When an isolated pair of neutral Ag atoms (lowest electronic state found, classical scattering by the repulsive part of the potential, by centre-of-mass energy) is calculated with scalar-relativistic PBE0 (remark: not checked against measurements), the σ$_{MT}$(E = 100 eV) is 5.27 Å², the σ$_{MT}$(E = 300 eV) is 3.37 Å², the σ$_{MT}$(E = 1000 eV) is 1.88 Å² and the σ$_{MT}$(E = 3000 eV) is 1.04 Å².
We ran transition-state theory with Eckart tunneling on PW6B95-D3(BJ)//ωB97X-D3(BJ) on the gas-phase reaction CH3CH2SH + Si(CH3)(OSiH3)3 → CH4 + Si(OSiH3)3(SCH2CH3) (second reactant: a molecular model of a methyl; surface modeled: a low-k organosilicate) (remark: not checked against measurements) and found that its log10 of the bimolecular rate constant in cm³/(molecule·s) at 100 °C (high-pressure limit) is -47.2, its log10 of the bimolecular rate constant in cm³/(molecule·s) at 200 °C (high-pressure limit) is -40.7, its log10 of the bimolecular rate constant in cm³/(molecule·s) at 300 °C (high-pressure limit) is -36.5 and its log10 of the bimolecular rate constant in cm³/(molecule·s) at 400 °C (high-pressure limit) is -33.4.